{"formula": "clean ruthenium (0001) versus OH-terminated amorphous SiO2 (4.1 OH/nm²)", "case": "initial uptake of bis(2,4-dimethylpentadienyl)ruthenium after the inhibitor bis(dimethylamino)dimethylsilane (100 Pa; a full layer wherever it stays), precursor supplied at 10 Pa", "xc": "transition-state theory on rev-vdW-DF2//r²SCAN+rVV10 (no better than guessing on published processes)", "remark": "this method missed its lab check on sticking probabilities; first steps on ideal surfaces, not a film's selectivity; one patch of a glass that a learned potential made; the slab has a lower form; this approach missed its lab check on selectivity; uptake on Ru(0001) may be too high; uptake on SiO2 is rough", "log10(R_Ru(0001)/R_SiO2) for uptake at 150 °C": -2.4, "log10(R_Ru(0001)/R_SiO2) for uptake at 250 °C": -2.2}